{"formula": "Fe1 O6 Ra2 Ru1", "sg": "R-3m", "xc": "r2SCAN+U", "density [g/cm³]": 8.21, "energy above competing phases [meV/atom]": -39}